Formula; Symmetry; System; Method; Result
cubic CoSi2; Fm-3m, no. 225; C1 fluorite lattice, fully relaxed shear along [110] on the (001) plane; DFT (r2SCAN); "strain energy (at 1.4% shear strain) 0.8 meV/atom; strain energy (at 3.5% shear strain) 4.8 meV/atom; strain energy (at 7% shear strain) 19.2 meV/atom; strain energy (at 10.5% shear strain) 41.4 meV/atom"
AlN; P6_3mc, no. 186; ordered alloy with scandium at a site fraction x = 1/4 on the aluminum sublattice, wurtzite phase, neutral P3m1 Al3ScN4 cell with complete (0001) layers of Sc, sheared on the (10-10) plane in the [-12-10] direction, remaining stresses relaxed to zero; DFT (r2SCAN); "strain energy (at 1.4% shear strain) 0.7 meV/atom; strain energy (at 3.5% shear strain) 4.7 meV/atom; strain energy (at 7% shear strain) 18.3 meV/atom; strain energy (at 10.5% shear strain) 39.8 meV/atom; strain energy (at 14% shear strain) 67.7 meV/atom; strain energy (at 17.5% shear strain) 100.0 meV/atom"
cubic Ge; Fd-3m, no. 227; pure shear stress on the (111) plane in the [1-10] direction; DFT (r2SCAN); "strain energy (at 21% shear strain) 127.1 meV/atom; strain energy (at 24.5% shear strain) 163.7 meV/atom; strain energy (at 28% shear strain) 200.7 meV/atom; strain energy (at 31.5% shear strain) 236.6 meV/atom"
cubic Ta; Im-3m, no. 229; pure shear stress on the (112) plane in the [11-1] direction; DFT (r2SCAN); "strain energy (at 11.4% shear strain) 39.0 meV/atom; strain energy (at 12.2% shear strain) 43.7 meV/atom; strain energy (at 14% shear strain) 53.7 meV/atom; strain energy (at 17.5% shear strain) 80.4 meV/atom; strain energy (at 21% shear strain) 116.9 meV/atom; strain energy (at 24.5% shear strain) 161.4 meV/atom"